Computed values

formula & symmetry & system & method & remark & result \\
\hline
intermetallic Li$_6$CuAl & P$\bar{6}$m2, no. 187 & - & PBEsol+D3(BJ) & - & N(E) within ~0.4 eV of E$_F$ 0.355 states/eV per atom \\
GeGaSbTe4 & R3m & sheet, 1 layer & rev-vdW-DF2 & - & E$_{form}$ -0.07 eV/atom \\
Zr$_2$HfSSe$_5$ & Cm, no. 8 & - & PET-OMAD-S+D3(BJ) (machine-learned potential) & - & Hill shear modulus 32.23 GPa; polycrystalline Young's modulus (Hill) 77.76 GPa; highest phonon frequency at q = 0 for the cell used in the calculation 299.0 1/cm; formation energy referenced to the Cm phases of Hf$_3$SSe$_5$ and Zr$_3$SSe$_5$ -0.898 meV per atom; Poisson's ratio ν$_H$ in the Hill approximation 0.206 \\
RbAgHfTe3 & P21/m & (010) surface, 8.3 Å film & DFT-PBEsol & - & E$_{vac}$ − E$_{CBM}$ 3.49 eV \\
In$_2$NAs(11$\bar{2}$0) & P3m1, no. 156 & 7.9 Å film & DFT-PBE & - & E$_{vac}$ − E$_{CBM}$ 4.55 eV \\
Pb$_6$SSe$_5$ & C2/m, no. 12 & - & DFT-PBE & - & length of lattice vector a 7.574 Å; length of lattice vector b 13.12 Å; length of lattice vector c 7.575 Å; volumetric mass density 7.817 g/cc; ⟨d$_{NN}$⟩ 3.059 Å; angle between the a and c axes of the conventional cell 109.5 degrees \\
Hf2PbSi3N8 & Pm & - & DFT-PBEsol & doubtful: it includes the strain energy of another functional's geometry & formation energy referenced to the P$\bar{6}$ phases of Pb$_3$Si$_3$N$_8$ and Hf$_3$Si$_3$N$_8$ 1.653 meV per atom \\
intermetallic Cu$_2$NiSn(100) & Pmmn, no. 59 & 4.3 Å film & DFT-PBEsol & - & calculated band-gap energy 0.00 eV \\
lithium niobium sulfide (LiNbS$_3$) & R3c, no. 161 & (11$\bar{2}$0) slab, 9.5 Å film & HSE06@PBE & - & E$_{vac}$ − E$_{CBM}$ 4.65 eV \\
alpha-gallium oxide(10$\bar{1}$1) & R$\bar{3}$c, no. 167 & 8.4 Å film & PBE+D3 & - & ionization potential 7.33 eV \\
2H-tungsten ditelluride & - & freestanding sheet, 3 layers & rVV10 & - & ionization potential 4.77 eV \\
NbVN2 & P-6m2 & Ta substituting for Nb, 25% Ta & DFT (LDA) & - & N(E) within ~0.4 eV of E$_F$ 0.208 states/eV per atom \\